Calculated properties

According to r²SCAN+D3(BJ), argentic fluoride in Cmce ((010) plane strained biaxially by +1%) has a longest Ag–X distance (X = first-shell neighbor) of 2.086 angstrom and a strain component in the direction normal to (010) of -0.848 %.